Computed values

According to PBEsol + Landauer transport, the molybdenum-containing Σ = 3 (112)[11̄0] symmetrical tilt boundary in face-centred cubic Cu (occupying Cu lattice sites, 3.19 solutes per nm²) (remark: the same calculation in r2SCAN missed its lab check on pure metals' clean boundaries; what a magnetic solute adds depends strongly on the functional; the functionals differ on the solute's moment; may not be converged; its magnetic state is unsure) has an AR_↑ of 2.20 fΩ m² and a RA of the spin-down channel alone of 2.20 fΩ m².
At the DFT (r2SCAN) level, SH added to a Si dangling bond backed by two N and one O, near the interface between Si₂N₂O and the (001) face of Si (d_int = 3.4 Å (in a-Si₂N₂O, from interface #2)) (remark: one site in one model; shallow levels aren't counted; a lower structure may be missing; its depth differs with its charge) shows a stable charge state throughout the Si band gap of 0.00 e.
According to PW6B95-D3(BJ)//ωB97X-D3(BJ), the reactant complex of the gas-phase protolysis BCl2OH + H2O → BCl(OH)2 + HCl (singlet) (remark: not checked against measurements) has a relative enthalpy at 298 K (vs. separated reactants) of -29.7 kJ mol⁻¹.
According to DD-PBE0 on HSE06 geometries, Mn on Si's site in Si2N2O [Cmc21] (charge 0, spin 3/2, about C1 symmetry, nucleus: Si with 1 O at 1.62 Å and 3 N at 1.72 to 1.73 Å, 3.13 Å from the atom with the most spin) (remark: the isotropic part lacks core polarization) has a ²⁹Si isotropic hyperfine coupling constant of -7.82 MHz and an anisotropic part b of the silicon-29 hyperfine interaction (where A∥ = a + 2b) of -0.82 MHz.